Computed values

[r²SCAN] orthorhombic Mo4B in Cmcm: magnetization M = 0.0 μB/atom
[r2SCAN+U] KCuCl3 in Cmcm: magnetization M = 0.0 μB/atom
[r2SCAN+U+rVV10] triclinic Fe2Si4O11 in P-1: magnetization M = 0.0 μB/atom
[r²SCAN] tetragonal BeZnSe2 in I-42d: magnetization M = 0.0 μB/atom
[SCAN] rutile MgF2 in P42/mnm: magnetization M = 0.0 μB/atom
[r²SCAN] cubic Al8Os15Ta9 in F-43m: magnetization M = 0.0 μB/atom
[r²SCAN] tetragonal Mn2Sr2OSe2F2 in I4/mmm: magnetization M = 0.0 μB/atom
[r2SCAN+rVV10] orthorhombic CuYBaO3 in Cmce: magnetization M = 0.0 μB/atom
[r²SCAN] trigonal MnZnCuCaSe4 in P3m1 (remark: the magnetic order is undecided): magnetization M = 0.0 μB/atom
[r²SCAN] LiMnP in Pnma: magnetization M = 0.0 μB/atom
[r²SCAN] monoclinic VPdSe2 in C2/m: magnetization M = 0.0 μB/atom
[r2SCAN+U] BaCoPtO4 in P21/m: magnetization M = 0.0 μB/atom
[r²SCAN] triclinic K2CsSi2NH4F20 in P1: magnetization M = 0.0 μB/atom
[r2SCAN+rVV10] MgMn2Rh2P4 in P21/m: magnetization M = 0.0 μB/atom
[r2SCAN+U] trigonal MnInO5B in P3c1 (remark: the magnetic order is undecided): magnetization M = 0.4 μB/atom
[r²SCAN] monoclinic NbCo2BaN3 in P2_1/c: magnetization M = 0.0 μB/atom
[r2SCAN+U] Ni2FeF7 in P21212: magnetization M = 0.0 μB/atom
[r²SCAN] monoclinic AlTaCu2 in C2/m: magnetization M = 0.0 μB/atom
[r2SCAN+rVV10] monoclinic Sb2SiSe5 in C2/m: magnetization M = 0.0 μB/atom
[r²SCAN] orthorhombic NiCuF7 in Imma: magnetization M = 0.0 μB/atom
[r²SCAN] orthorhombic TaN2 in Pcca: magnetization M = 0.0 μB/atom
[r2SCAN+rVV10] TiTaBi2 in P4bm: magnetization M = 0.0 μB/atom
[r²SCAN] tetragonal Ni2ScGe2 in I4/mmm: magnetization M = 0.0 μB/atom
[r²SCAN] orthorhombic CoTaSi2 in Pnma: magnetization M = 0.1 μB/atom